DFT results

At the PBEsol level, ordered Mg0.5Zn0.5SnTe2 (#6) (at 3 GPa) shows a theoretical band-gap energy of 0.6 eV. According to HSE06@PBE, HfPtS4 (P2/m) (-1.6% uniaxial strain along [001]) has a theoretical band-gap energy of 1.2 eV.